{"compound": "orthorhombic LaIr3Si2 (lanthanum iridium silicide)", "space_group": "Imma", "method": "r²SCAN", "La 5d partial density of states at the Fermi level per eV per La atom": 0.19, "La 4f partial density of states at the Fermi level per eV per La atom": 0.043, "Ir 5d partial density of states at the Fermi level per eV per Ir atom": 0.18, "Si 3p partial density of states at the Fermi level per eV per Si atom": 0.11}
{"compound": "Pd13Tl9", "space_group": "P-3m1", "method": "r²SCAN", "Pd 4d partial density of states at the Fermi level per eV per Pd atom": 0.19, "Tl 6s partial density of states at the Fermi level per eV per Tl atom": 0.065, "Tl 6p partial density of states at the Fermi level per eV per Tl atom": 0.33}
{"compound": "Sr4Sb2N", "space_group": "I4/mmm", "method": "r²SCAN+rVV10", "Sr 4d partial density of states at the Fermi level per eV per Sr atom": 0.16, "Sb 5s partial density of states at the Fermi level per eV per Sb atom": 0.004, "Sb 5p partial density of states at the Fermi level per eV per Sb atom": 0.79, "N 2p partial density of states at the Fermi level per eV per N atom": 1.16}
{"compound": "hexagonal Y-Mg-Sn compound YMgSn", "space_group": "P-62m", "method": "r²SCAN", "Y 4d partial density of states at the Fermi level per eV per Y atom": 0.92, "Sn 5s partial density of states at the Fermi level per eV per Sn atom": 0.013, "Sn 5p partial density of states at the Fermi level per eV per Sn atom": 0.13}
{"compound": "Mg6AgIn2", "space_group": "C2/m", "method": "r²SCAN", "Ag 4d partial density of states at the Fermi level per eV per Ag atom": 0.041, "In 5s partial density of states at the Fermi level per eV per In atom": 0.071, "In 5p partial density of states at the Fermi level per eV per In atom": 0.50}
{"compound": "Y2IrGa8", "space_group": "P4/mmm", "method": "r²SCAN", "Y 4d partial density of states at the Fermi level per eV per Y atom": 0.40, "Ir 5d partial density of states at the Fermi level per eV per Ir atom": 0.32, "Ga 4s partial density of states at the Fermi level per eV per Ga atom": 0.080, "Ga 4p partial density of states at the Fermi level per eV per Ga atom": 0.23}
{"compound": "tetragonal AlV2O4 (aluminum vanadium oxide)", "space_group": "I41/amd", "method": "r²SCAN+U", "Al 3p partial density of states at the Fermi level per eV per Al atom": 0.007, "V 3d partial density of states at the Fermi level per eV per V atom": 0.35, "O 2p partial density of states at the Fermi level per eV per O atom": 0.026}
{"compound": "LaRhC2", "space_group": "Amm2", "method": "r²SCAN", "La 5d partial density of states at the Fermi level per eV per La atom": 0.14, "La 4f partial density of states at the Fermi level per eV per La atom": 0.041, "Rh 4d partial density of states at the Fermi level per eV per Rh atom": 0.20, "C 2p partial density of states at the Fermi level per eV per C atom": 0.077}